Computed values

harmonic transition-state theory on RPBE//rev-vdW-DF2 run on SiHCl3(ads) → SiCl3(ads) + H(ads) on TiSi2(111) (C54 phase, Si termination, Br precoverage 8.8 nm⁻²), A = 1.36 nm² (remark: the surface itself rearranges; the layer has a lower arrangement that the search missed; the search may have missed a lower arrangement of the layer; may include a further rebuilding of the surface; the layer is metastable; may be too fast, as any rise to the separated fragments isn't counted; the reactant is unbound in this method, so this means little) finished: log10(kf/s⁻¹) at 200 °C = -9.8, log10(kf/s⁻¹) at 300 °C = -5.8, log10(kf/s⁻¹) at 400 °C = -2.9
harmonic transition-state theory on optB88-vdW//rev-vdW-DF2 run on elementary step CH3C* + O* → CH2C* + OH* on Ir(100) (remark: the same calculation in rev-vdW-DF2 missed its lab check on barriers) finished: log10 of the site-normalized forward rate constant in s⁻¹ at unit coverages, 200 °C = 3.4, log10 of the site-normalized forward rate constant in s⁻¹ at unit coverages, 300 °C = 4.8, log10 of the site-normalized forward rate constant in s⁻¹ at unit coverages, 400 °C = 5.9, log₁₀(k_−1/s⁻¹), reverse step, per site with θ = 1 for each reacting adsorbate, T = 300 °C = 6.7
harmonic transition-state theory on r²SCAN+rVV10//rev-vdW-DF2 run on the reaction Rh(cod)(Cp)* → Rh(Cp)* + cod* on Rh(211), cod: 1,5-cyclooctadiene (remark: the same calculation in rev-vdW-DF2 missed its lab check on barriers; an adsorbate's ring lies on the surface, and has nearly left its metal; DFT didn't follow the whole path; the slab's lower magnetic state isn't used) finished: log10(kf/s⁻¹) at 200 °C = 8.5, log10(kf/s⁻¹) at 300 °C = 9.3, log10(kf/s⁻¹) at 400 °C = 9.9, log₁₀(k_−1/s⁻¹), reverse step, per site with θ = 1 for each reacting adsorbate, T = 300 °C = -5.0
harmonic transition-state theory on rev-vdW-DF2 run on Ni(iPr-amd)2* → Ni(CH3CH(CH2)NC(CH3)NCH(CH3)CH3)(iPr-amd)* + H* on Al/Ni-terminated NiAl(110) precovered with 1.8 CH3CH(CH2)CH3 per nm², 1.64 nm² cell, iPr-amd: N,N'-diisopropylacetamidinate (remark: this method missed its lab check on clean surfaces' barriers; may be too fast, as any rise to the separated fragments isn't counted) finished: log10(kf/s⁻¹) at 200 °C = 3.6, log10(kf/s⁻¹) at 300 °C = 5.2, log10(kf/s⁻¹) at 400 °C = 6.3
harmonic transition-state theory on r²SCAN+rVV10//rev-vdW-DF2 run on CH3CH(CH3)OH* dissociation to CH3CH(CH2)OH* + H* on CH2CHCHCH2/Mo(110) with 1.8 CH2CHCHCH2 species/nm², A = 1.12 nm² (remark: the same calculation in rev-vdW-DF2 missed its lab check on clean surfaces' barriers; the layer has a lower arrangement that the search missed; may be too fast, as any rise to the separated fragments isn't counted) finished: log10(kf/s⁻¹) at 200 °C = 7.0, log10(kf/s⁻¹) at 300 °C = 7.9, log10(kf/s⁻¹) at 400 °C = 8.6
harmonic transition-state theory on r²SCAN+rVV10//rev-vdW-DF2 run on elementary step Al(CH3)2Cl* → Al(CH3)Cl* + CH3* on Al3Sc(111) (Al/Sc termination) precovered with 5.2 I per nm², A = 1.16 nm² (remark: the same calculation in rev-vdW-DF2 missed its lab check on clean surfaces' barriers; the layer rearranges into a higher form than its reference, and a lower one may exist; may be too fast, as any rise to the separated fragments isn't counted) finished: log10(kf/s⁻¹) at 200 °C = 2.7, log10(kf/s⁻¹) at 300 °C = 4.2, log10(kf/s⁻¹) at 400 °C = 5.3
harmonic transition-state theory on optB88-vdW//rev-vdW-DF2 run on loss of one Cl from adsorbed SiCl3N(C(CH3)(NCH(CH3)2))(CH(CH3)2) to adsorbed SiCl2N(C(CH3)(NCH(CH3)2))(CH(CH3)2) plus adsorbed Cl on Ni/Si-terminated NiSi(010) in the b < a < c setting (remark: the same calculation in rev-vdW-DF2 missed its lab check on barriers; a lower, chelated state may have been missed) finished: log10(kf/s⁻¹) at 200 °C = 6.0, log10(kf/s⁻¹) at 300 °C = 7.1, log10(kf/s⁻¹) at 400 °C = 7.9
harmonic transition-state theory on r²SCAN+rVV10//rev-vdW-DF2 run on SiH3CH3* → CH3* + SiH3* step on Si-terminated tetragonal-phase WSi2(112) at a N(CH3)2 pre-coverage of 4.0 nm⁻², A = 1.24 nm² (remark: the same calculation in rev-vdW-DF2 missed its lab check on clean surfaces' barriers; the barrier may be too low, as DFT didn't follow the whole path) finished: log10(kf/s⁻¹) at 200 °C = -5.9, log10(kf/s⁻¹) at 300 °C = -2.6, log10(kf/s⁻¹) at 400 °C = -0.3, log₁₀(k_−1/s⁻¹), reverse step, per site with θ = 1 for each reacting adsorbate, T = 300 °C = -5.9, log10 of the reactive sticking coefficient at 300 °C, neglecting site blocking by the layer = -15.2
harmonic transition-state theory on RPBE//rev-vdW-DF2 run on SiH3SiHSiH3* → SiH3SiH* + SiH3* on the Si-terminated TiSi(210) surface (b < c < a) (remark: an adsorbate has partly split) finished: log10(kf/s⁻¹) at 200 °C = 7.2, log10(kf/s⁻¹) at 300 °C = 8.2, log10(kf/s⁻¹) at 400 °C = 8.9
harmonic transition-state theory on rev-vdW-DF2 run on MoSi2(110) surface step CHNH2(a) → CNH2(a) + H(a) (tetragonal phase, Mo/Si-terminated) (remark: this method missed its lab check on barriers) finished: log10(kf/s⁻¹) at 200 °C = 9.6, log10(kf/s⁻¹) at 300 °C = 10.2, log10(kf/s⁻¹) at 400 °C = 10.6, log₁₀(k_−1/s⁻¹), reverse step, per site with θ = 1 for each reacting adsorbate, T = 300 °C = 6.1
harmonic transition-state theory on rev-vdW-DF2 run on the reaction Hf(NH2)I3* → HfI3* + NH2* on Hf/N-terminated HfN(100) (remark: this method missed its lab check on barriers) finished: log10(kf/s⁻¹) at 200 °C = -2.1, log10(kf/s⁻¹) at 300 °C = 0.5, log10(kf/s⁻¹) at 400 °C = 2.4, log₁₀(k_−1/s⁻¹), reverse step, per site with θ = 1 for each reacting adsorbate, T = 300 °C = 11.8
harmonic transition-state theory on optB88-vdW//rev-vdW-DF2 run on adsorbed Me-amd decomposing to adsorbed CH3NC(CH3)NCH2 and H on Cu(111), Me-amd: N,N'-dimethylacetamidinate (remark: the same calculation in rev-vdW-DF2 missed its lab check on barriers) finished: log10(kf/s⁻¹) at 200 °C = 0.6, log10(kf/s⁻¹) at 300 °C = 2.7, log10(kf/s⁻¹) at 400 °C = 4.2, log₁₀(k_−1/s⁻¹), reverse step, per site with θ = 1 for each reacting adsorbate, T = 300 °C = 8.1